Computed values

HSE06 on r2SCAN+rVV10 geometries predicts that Si in place of Hf paired with a vacancy of O at the 180° domain wall on (100) in polar orthorhombic (Pca21) HfO2 (with the tetragonal pattern reversed and the polar layers in register, charge 0, defect at (0, 0, 0) and (0.25, -0.25, 0.25) of the non-polar parent's cell, 3-fold O site, one defect per 51 Å² of wall, wall moving with oxygen crossing the cation plane) (remark: not checked against measurements) has a barrier for the same area of wall without the defect of 0.097 eV.
PBEsol on r2SCAN+rVV10 geometries gives La in place of Hf at the 180° domain wall on (010) in polar orthorhombic (Pca21) HfO2 (with the tetragonal pattern kept and the polar layers in register, at -2% biaxial strain across the polar axis, charge -1, defect at (0, 0, 0) of the non-polar parent's cell, one defect per 52 Å² of wall, wall moving with oxygen staying in its cation tetrahedron) (remark: not checked against measurements) a barrier for the same area of wall without the defect of 0.131 eV.